Simulation summary

formula & space group & system & theory & remark & electron effective mass m* [m0] & experimental value \\
\hline
zinc-blende ZnSe & F-43m & - & PBEsol & - & 0.09 & electron mass = 0.14 m_e (zincblende, 300 K) \\
SrGaSiH & P3m1 & +2% biaxial strain in the (0001) plane & r²SCAN+D3(BJ) & - & 0.27 & - \\
cubic antiperovskite Ca3NSb & - & ε_[001] = +0.8%, uniaxial & RPBE & - & 0.18 & - \\
CaBe2Sb2 & P-3m1 & - & r²SCAN+D3(BJ) & - & 0.33 & - \\
LiYS2 & R-3m & - & WC & - & 0.43 & - \\
rock-salt BaTe & Fm-3m & +1.5% uniaxial strain along [110] & PBE+D3(BJ) & doubtful & 0.37 & - \\
Al2AsSb & P-4m2 & +0.75% biaxial strain in the (001) plane & PBEsol & - & 0.12 & - \\
cubic GaP & - & - & PBE & - & 0.10 & electron mass = 0.35 m_e (zincblende) \\
ZnTe & F-43m & - & PBEsol & - & 0.09 & electron mass = 0.12 m_e (cubic (Td), single crystal) \\
YAlN2 & P3m1 & +3% biaxial strain in the (0001) plane, other dimensions held & LDA & - & 0.24 & - \\
Sr4TeS3 & Pm-3m & - & PBEsol & - & 0.37 & - \\
ScAuSi & F-43m & - & PBEsol & - & 0.63 & - \\